DFT results

When BeSeO4 (phase not stated) is measured, the formation enthalpy is -892.4 kJ/mol, or -1.542 eV/atom (298 K). Within DFT (PBEsol), tetragonal beryllium selenate (I4̄, No. 82) is found to have a ΔH_f of -1.37 eV atom⁻¹. Within DFT (PBEsol), tetragonal YMnC (P4/nmm, No. 129) is found to have a ΔH_f of -0.32 eV atom⁻¹.